Calculated properties

DFT (PBEsol) gives trigonal MgZr2H6 [P-3m1] a net moment of 0.00 μB/atom.

r2SCAN+U predicts that rhombohedral Li2HfMoO6 [R3] has a volume of 10.6 Å³/atom.

DFT (r2SCAN) predicts that monoclinic K2SnNb3O8F [Cm] has a net moment of 0.00 μB/atom.

DFT (r2SCAN) gives monoclinic Mo3AlGe5 [C2] an energy of formation of -0.15 eV/atom.

DFT (r2SCAN) predicts that the (10-12) surface plane of hexagonal YCu2Zn [P6_3/mmc] has a surface energy of 1.36 J/m2.

r2SCAN+U gives triclinic Ti5V2O13 [P-1] a shear modulus of 95 GPa and a Young's modulus of 248 GPa.

r2SCANh gives cubic La3Ga5O12 [Ia-3d] (remark: without LO-TO splitting) a top optical phonon of 713 cm-1.

DFT (PBEsol) gives hexagonal ZnAl5 [P6_3/mmc] a density of 3.49 g/cm³, an energy above competing phases of 12 meV/atom and a states at Fermi level of 0.36 per eV per atom.

r2SCAN+rVV10 gives orthorhombic MgGe2B12 [Imma] a calculated band gap of 0.76 eV.

DFT (r2SCAN) predicts that the (101) surface plane of L10 MnGa [P4/mmm] has a surface energy of 1.14 J/m2.

hybrid DFT (HSE06) predicts that monoclinic BaZnF4 [P2_1/c] has a calculated band gap of 7.23 eV.

r2SCAN+U gives Ag2BiNi2V2O8(AsO4) [C2/c] (remark: the magnetic order is undecided) a magnetisation of 0.00 T.

DFT (r2SCAN) gives rhombohedral La2Pd5Au12 [R-3m] a volume of 19.0 Å³/atom.

DFT (r2SCAN) gives VRu2Rh8Ir [P4/mmm] a lowest plasma frequency of any direction of 4.77 eV, a highest plasma frequency of any direction of 6.56 eV, a plasma frequency along a of 6.56 eV, a plasma frequency along b of 6.56 eV, a plasma frequency along c of 4.77 eV and a root-mean-square Fermi velocity of 4.62 10⁵ m/s.

DFT (r2SCAN) gives the (100) surface plane of tetragonal AgGaGeSiP4 [I-4] a surface energy of 0.92 J/m2.

Meep, on r2SCAN gives tetragonal Ba2YO4 [I4/mmm] a wire grid's extinction ratio at 248 nm of 0.6 dB and a wire grid's transmittance at 248 nm of 98 %.